Calculations on stannite-type Cu₂HgSiTe₄ with r²SCAN+rVV10 yield an average volume per atom of 27.5 Å^3/atom.

With r2SCAN, we obtain for Zr₃Ge₂AsSeS₂ in Pmmn an average volume per atom of 18.5 Å^3/atom.

With r²SCANh, we obtain for Mg15SnAs8N24 in P1 an average volume per atom of 12.1 Å^3/atom.

With r2SCAN, we obtain for Ba₄Sb₂O₉ in P6₃/m an average volume per atom of 17.7 Å^3/atom.